Task: estimate the r2SCAN+rVV10 result for a single Mg adatom on Pt(111) (remark: the program warned about an electronic state).
Answer: adatom–Pt bond length (shortest) at the lowest-barrier diffusion transition state 2.47 Å, height above the topmost atom of the clean surface at the saddle point of the lowest-barrier hop 1.97 Å, net Bader charge at the saddle point of the lowest-energy hopping path 1.46 e and magnitude of the adatom's Hirshfeld magnetic moment (spin only) at the easiest hop's transition state 0.00 μ_B